First-principles data

## non-crystalline InGaZnO₄, In atom (neighbours O at 2.03, 2.13, 2.17 and 2.21 Å; H at 1.78 Å; nearest metal Zn at 3.01 Å; 1.78 Å from the defect) at an O vacancy holding one H (charge +1; as H on metal; the missing O was bonded to 3 In; nearest metals In at 2.0 Å, In at 2.1 Å, In at 2.3 Å, Zn at 3.1 Å and In at 3.1 Å)
DFT-r2SCAN results
remark: such values missed their lab check, which had only other elements; a learned potential made the glass
nuclear quadrupole interaction constant C_Q(¹¹⁵In): 397 MHz
EFG asymmetry parameter η: 0.82

## amorphous indium gallium zinc oxide with an atomic ratio of In:Ga:Zn = 4:2:3, In atom (bonded to 4 O; 3.08 Å from the defect) at an O vacancy holding two H (charge +2; as one H on metal and a hydroxyl; the missing O was bonded to 1 In, 1 Ga and 2 Zn; nearest metals Ga at 1.8 Å, Zn at 2.1 Å, In at 2.5 Å, Zn at 2.9 Å and Zn at 3.5 Å)
LAK on r2SCAN geometries results
remark: such values missed their lab check, which had only other elements; a learned potential made the glass
nuclear quadrupole interaction constant C_Q(¹¹⁵In): 355 MHz